Computed values

| crystal | space group | theory | result |
|---|---|---|---|
| Cl6CuSr2 | #14 | r2SCAN+rVV10 | root-mean-square displacement of Sr along one axis at 298 K 0.122 Å; root-mean-square displacement of Cu along one axis at 298 K 0.132 Å; root-mean-square displacement of Cl along one axis at 298 K 0.131 Å |
| YAu | Cmcm | r2SCAN | root-mean-square displacement of Y along one axis at 298 K 0.093 Å; root-mean-square displacement of Au along one axis at 298 K 0.097 Å |
| Ti6CN2 | P42/mnm | r2SCAN | root-mean-square displacement of Ti along one axis at 298 K 0.058 Å; root-mean-square displacement of C along one axis at 298 K 0.063 Å; root-mean-square displacement of N along one axis at 298 K 0.061 Å |
| C12H24INaO6 | #148 | r2SCAN+rVV10 | root-mean-square displacement of Na along one axis at 298 K 0.128 Å; root-mean-square displacement of H along one axis at 298 K 0.224 Å; root-mean-square displacement of C along one axis at 298 K 0.167 Å; root-mean-square displacement of O along one axis at 298 K 0.165 Å; root-mean-square displacement of I along one axis at 298 K 0.229 Å |
| HgO6Rb2Se2 | #166 | r2SCAN | root-mean-square displacement of Rb along one axis at 298 K 0.143 Å; root-mean-square displacement of Hg along one axis at 298 K 0.122 Å; root-mean-square displacement of Se along one axis at 298 K 0.118 Å; root-mean-square displacement of O along one axis at 298 K 0.154 Å |
| GeLiSm | #189 | r2SCAN | root-mean-square displacement of Li along one axis at 298 K 0.117 Å; root-mean-square displacement of Sm along one axis at 298 K 0.085 Å; root-mean-square displacement of Ge along one axis at 298 K 0.086 Å |
| O6Ta2V | #12 | r2SCAN+U | root-mean-square displacement of Ta along one axis at 298 K 0.060 Å; root-mean-square displacement of V along one axis at 298 K 0.079 Å; root-mean-square displacement of O along one axis at 298 K 0.086 Å |
| (H3O)2ZrF6 | C2/c | r2SCAN+rVV10 | root-mean-square displacement of Zr along one axis at 298 K 0.090 Å; root-mean-square displacement of O along one axis at 298 K 0.132 Å; root-mean-square displacement of H along one axis at 298 K 0.169 Å; root-mean-square displacement of F along one axis at 298 K 0.132 Å |
| Cs2F6NaTl | #225 | r2SCAN | root-mean-square displacement of Cs along one axis at 298 K 0.125 Å; root-mean-square displacement of Na along one axis at 298 K 0.115 Å; root-mean-square displacement of Tl along one axis at 298 K 0.094 Å; root-mean-square displacement of F along one axis at 298 K 0.142 Å |
| Ca2N2Ni | #139 | r2SCAN | root-mean-square displacement of Ca along one axis at 298 K 0.078 Å; root-mean-square displacement of Ni along one axis at 298 K 0.078 Å; root-mean-square displacement of N along one axis at 298 K 0.083 Å |
| AlPSi | #160 | r2SCAN | root-mean-square displacement of Al along one axis at 298 K 0.084 Å; root-mean-square displacement of Si along one axis at 298 K 0.079 Å; root-mean-square displacement of P along one axis at 298 K 0.079 Å |
| Gd3Y13O24 | C2 | r2SCAN | root-mean-square displacement of Gd along one axis at 298 K 0.062 Å; root-mean-square displacement of Y along one axis at 298 K 0.063 Å; root-mean-square displacement of O along one axis at 298 K 0.075 Å |
| Li2O5Si2 | #60 | r2SCAN | root-mean-square displacement of Li along one axis at 298 K 0.107 Å; root-mean-square displacement of Si along one axis at 298 K 0.069 Å; root-mean-square displacement of O along one axis at 298 K 0.093 Å |
| C4TaTi3 | #221 | r2SCAN | root-mean-square displacement of Ti along one axis at 298 K 0.052 Å; root-mean-square displacement of Ta along one axis at 298 K 0.047 Å; root-mean-square displacement of C along one axis at 298 K 0.057 Å |
| O6RhSr3Tb | #167 | r2SCAN | root-mean-square displacement of Sr along one axis at 298 K 0.075 Å; root-mean-square displacement of Tb along one axis at 298 K 0.063 Å; root-mean-square displacement of Rh along one axis at 298 K 0.056 Å; root-mean-square displacement of O along one axis at 298 K 0.082 Å |
| Sr3SF3 | R-3 | r2SCAN | root-mean-square displacement of Sr along one axis at 298 K 0.093 Å; root-mean-square displacement of S along one axis at 298 K 0.093 Å; root-mean-square displacement of F along one axis at 298 K 0.112 Å |
| KO2Pr | #166 | r2SCAN | root-mean-square displacement of K along one axis at 298 K 0.118 Å; root-mean-square displacement of Pr along one axis at 298 K 0.074 Å; root-mean-square displacement of O along one axis at 298 K 0.088 Å |
| Na4O4Ti | #2 | r2SCAN | root-mean-square displacement of Na along one axis at 298 K 0.112 Å; root-mean-square displacement of Ti along one axis at 298 K 0.079 Å; root-mean-square displacement of O along one axis at 298 K 0.104 Å |
| MnO6Sr2Ti | #225 | r2SCAN+U | root-mean-square displacement of Sr along one axis at 298 K 0.074 Å; root-mean-square displacement of Mn along one axis at 298 K 0.049 Å; root-mean-square displacement of Ti along one axis at 298 K 0.057 Å; root-mean-square displacement of O along one axis at 298 K 0.080 Å |
| AlCOY | #186 | r2SCAN | root-mean-square displacement of Y along one axis at 298 K 0.064 Å; root-mean-square displacement of Al along one axis at 298 K 0.064 Å; root-mean-square displacement of C along one axis at 298 K 0.066 Å; root-mean-square displacement of O along one axis at 298 K 0.069 Å |
| Cs2O2Se2U | #12 | r2SCAN+rVV10 | root-mean-square displacement of Cs along one axis at 298 K 0.138 Å; root-mean-square displacement of U along one axis at 298 K 0.100 Å; root-mean-square displacement of O along one axis at 298 K 0.132 Å; root-mean-square displacement of Se along one axis at 298 K 0.124 Å |
| Cd2IP3 | #15 | r2SCAN | root-mean-square displacement of Cd along one axis at 298 K 0.121 Å; root-mean-square displacement of P along one axis at 298 K 0.091 Å; root-mean-square displacement of I along one axis at 298 K 0.129 Å |
| Gd6O12Os | #148 | r2SCAN | root-mean-square displacement of Gd along one axis at 298 K 0.068 Å; root-mean-square displacement of Os along one axis at 298 K 0.056 Å; root-mean-square displacement of O along one axis at 298 K 0.082 Å |
| Fe15Ir | Pm-3m | r2SCAN | root-mean-square displacement of Fe along one axis at 298 K 0.070 Å; root-mean-square displacement of Ir along one axis at 298 K 0.060 Å |